DFT results

According to PBEsol, Ca2O3Sc [Immm] has a formation energy of -3.00 eV/atom. At the r2SCAN level, La2STe [R-3m] shows a formation energy of -2.15 eV/atom. At the r²SCAN+D3(BJ) level, S5Se5Ti4Zr [P3m1] (constrained to the Hf4ZrS5Se5 lattice) (remark: doubtful: the gap is so narrow that the bands may be crossed or inverted) shows a calculated smallest direct gap of 0.087 eV. According to PBEsol, Hg5S2Se3 [R3m] has a volume of 27.4 Å³/atom. According to PBEsol, ScAgCuSn [F-43m] (remark: without LO-TO splitting) has a highest zone-center phonon frequency of 205 cm-1. According to r²SCAN+D3(BJ), LiSc2BiO6 [R3] has a mean electronic relative permittivity of 4.538, a long-wavelength refractive index (mean over directions) of 2.130 and a birefringence (extraordinary less ordinary index) of -0.069. At the GW (G0W0@r²SCAN) level, Cl3FHg2Tl4 [C222] shows a calculated band gap of 3.56 eV. At the SevenNet-l3i5 (machine-learned potential) level, OSb2Sr4 [I4mm] shows an elastic constant C44 of 15.58 GPa, a Poisson's ratio (Hill average) of 0.292, a longitudinal speed of sound in a polycrystal of 3.634 km/s, a transverse speed of sound in a polycrystal of 1.971 km/s and an elastic Debye temperature of 207.9 K.